F6MgRu (#163) by r2SCAN => mean Bader charge (Mg) 1.81 e, mean Bader charge (Ru) 2.26 e, mean Bader charge (F) -0.68 e
BF5In2 (#8) by r2SCAN+rVV10 => field gradient Vzz (In) -39.1 ×10²¹ V/m², field gradient's asymmetry (In) 0.60, quadrupole coupling size (In) 729 MHz, highest NQR line (In) 118 MHz, field gradient Vzz (B) 0.40 ×10²¹ V/m², field gradient's asymmetry (B) 0.51